First-principles data

Calculations on YAg4Al8 (C2/m) with v2-sregTM yield a mean density of states in a window of roughly ±0.4 eV centred on EF of 0.300 states/eV per atom.
With MS1, we obtain for Ti4MnRh3 (P4/mmm) (remark: doubtful: the cells may differ in a second way, such as a distortion that only some of them made, so their differences needn't come from the stated change) a mean density of states in a window of roughly ±0.4 eV centred on EF of 0.800 states/eV per atom.
With HSE06 hybrid DFT, we obtain for V(Y)^0 in La2YSn (P4/mmm) (32-site supercell) a mean density of states in a window of roughly ±0.4 eV centred on EF of 1.000 states/eV per atom.
Calculations on Tl substituting for In in Y5InGa2 (Fmmm) (1 in 4) with MS-B86bl yield a mean density of states in a window of roughly ±0.4 eV centred on EF of 0.932 states/eV per atom.
Calculations on a neutral vanadium-on-palladium antisite defect (site 4 of 5) in VPd14Al (P4/mmm) (32-site supercell) with r2SCAN meta-GGA yield a mean density of states in a window of roughly ±0.4 eV centred on EF of 0.944 states/eV per atom, a near-EF spin polarization of 20.63 %, a net magnetic moment of the simulation cell (spin only) of 4.317 μB and a highest spin magnetic moment among all atomic sites of 1.567 μB.
With DFT (PBEsol), we obtain for Co3CdN (Pm-3m) a mean density of states in a window of roughly ±0.4 eV centred on EF of 1.040 states/eV per atom, a near-EF spin polarization of -40.66 % and a highest spin magnetic moment among all atomic sites of 1.008 μB.
With DFT (PBEsol), we obtain for MgPt4Ni2Pd2 (Imm2) a mean density of states in a window of roughly ±0.4 eV centred on EF of 1.249 states/eV per atom, a near-EF spin polarization of -16.76 %, a Voigt–Reuss–Hill shear modulus of 83.40 GPa, an E_VRH of 220.9 GPa, a maximum zone-centre vibrational frequency of the computational cell of 328.3 cm^-1 and a highest spin magnetic moment among all atomic sites of 0.424 μB.
Calculations on Ba2Pt3PdGe4 (P-4m2) with rMS-RPBEl yield a mean density of states in a window of roughly ±0.4 eV centred on EF of 0.531 states/eV per atom.
Calculations on La substituting for Sc (13-fold site) in Sc5P4O (I4) (1 in 15) with vdW-DF yield a mean density of states in a window of roughly ±0.4 eV centred on EF of 0.246 states/eV per atom.
With r2SCAN meta-GGA, we obtain for Si(Au)^0 in AuCuSi2 (P2/m) (32-site supercell) a mean density of states in a window of roughly ±0.4 eV centred on EF of 0.227 states/eV per atom.
With r2SCAN+D3(BJ)+SOC, we obtain for V(Ta)^0 (site 1 of 2) in ZrTa3C4 (I4/mmm) (40-site supercell) a mean density of states in a window of roughly ±0.4 eV centred on EF of 0.246 states/eV per atom.
Calculations on Pd(Sn)^0 (site 2 of 2) in Pd12Sn3Bi (P4/mmm) (32-site supercell) with DFT (PBEsol) yield a mean density of states in a window of roughly ±0.4 eV centred on EF of 0.616 states/eV per atom.
With HSE06 hybrid DFT, we obtain for Sn(Bi) in Sc4ZrNi2Bi (Fmmm) (1 of 4 replaced) a mean density of states in a window of roughly ±0.4 eV centred on EF of 0.650 states/eV per atom.
With AM05, we obtain for V(C)^0 (site 4 of 5) in Zr2Ta4C5Si (Pm) (24-site supercell) a mean density of states in a window of roughly ±0.4 eV centred on EF of 0.348 states/eV per atom.
With LAK, we obtain for CrMoCN (P-3m1) a mean density of states in a window of roughly ±0.4 eV centred on EF of 0.384 states/eV per atom.
Calculations on HfZrCGe (P-6m2) with r2SCAN meta-GGA yield a mean density of states in a window of roughly ±0.4 eV centred on EF of 0.355 states/eV per atom.
Calculations on v(C)^0 (next to 3 Ti and 3 V) in WTi2VC4 (R-3m) (32-site supercell) with HSE06 hybrid DFT yield a mean density of states in a window of roughly ±0.4 eV centred on EF of 0.305 states/eV per atom.
Calculations on Ru(i)^0 in Ca2RuRh3Si4 (P-4m2) (30-site supercell) with r2SCAN meta-GGA yield a mean density of states in a window of roughly ±0.4 eV centred on EF of 0.366 states/eV per atom.
With TM, we obtain for FeCo7 (Fm-3m) a mean density of states in a window of roughly ±0.4 eV centred on EF of 0.878 states/eV per atom, a near-EF spin polarization of -64.36 % and a highest spin magnetic moment among all atomic sites of 2.643 μB.
With v2-sregTM, we obtain for P(O) in YCu3O4 (Pm-3n) (1 of 16 replaced) a mean density of states in a window of roughly ±0.4 eV centred on EF of 0.388 states/eV per atom.
With vdW-DF3-opt2, we obtain for Co(Ir) in Mg3Y3Ir2Al (P31m) (1 of 6 replaced) a mean density of states in a window of roughly ±0.4 eV centred on EF of 0.658 states/eV per atom.
Calculations on a sheet of Hf2TaSe6 with HSE06 hybrid DFT (remark: doubtful) yield a mean density of states in a window of roughly ±0.4 eV centred on EF of 0.306 states/eV per atom.
With HISS, we obtain for Ga substituting for Sc (next to 3 As, 2 S and 1 Sb) in Sc6SbAs3S2 (P-1) (1 in 18) a mean density of states in a window of roughly ±0.4 eV centred on EF of 0.229 states/eV per atom.
Calculations on Fe(Pt) in Y2Pt2Sn (P4/mbm) (1 of 12 replaced) with DFT (PBEsol) (remark: doubtful) yield a mean density of states in a window of roughly ±0.4 eV centred on EF of 0.578 states/eV per atom, a net magnetic moment of the simulation cell (spin only) of 1.915 μB and a highest spin magnetic moment among all atomic sites of 2.150 μB.
With DFT (PBEsol), we obtain for Sc(Y) (next to 12 Ni and 4 Y) in Y3Ni8Ag (R3m) (1 of 9 replaced) a mean density of states in a window of roughly ±0.4 eV centred on EF of 0.851 states/eV per atom.
Calculations on V(O)^0 (site 3 of 4) in La4RhO7 (C2/m) (36-site supercell) with HISS yield a mean density of states in a window of roughly ±0.4 eV centred on EF of 0.071 states/eV per atom.
With DFT-LDA, we obtain for Co(Ni) in Y2NiN2 (I4/mmm) (1 of 5 replaced) a mean density of states in a window of roughly ±0.4 eV centred on EF of 0.357 states/eV per atom, a near-EF spin polarization of -20.82 %, a net magnetic moment of the simulation cell (spin only) of 1.247 μB and a highest spin magnetic moment among all atomic sites of 1.098 μB.
With DFT (PBEsol), we obtain for Sn(Al) in γ′-Pt3Al (1 of 8 replaced) a mean density of states in a window of roughly ±0.4 eV centred on EF of 0.563 states/eV per atom.
Calculations on C(B) (10-fold site) in Mo5B3 (Fmmm) (1 of 12 replaced) with SG4 yield a mean density of states in a window of roughly ±0.4 eV centred on EF of 0.525 states/eV per atom.
With r2SCAN meta-GGA, we obtain for La2Ir3PdAl4 (P-4m2) a mean density of states in a window of roughly ±0.4 eV centred on EF of 0.606 states/eV per atom.
Calculations on Nb3CN2 (P21) with r2SCAN meta-GGA yield a mean density of states in a window of roughly ±0.4 eV centred on EF of 0.335 states/eV per atom.
With mTASK, we obtain for AgAu4Sn (C2/m) a mean density of states in a window of roughly ±0.4 eV centred on EF of 0.236 states/eV per atom.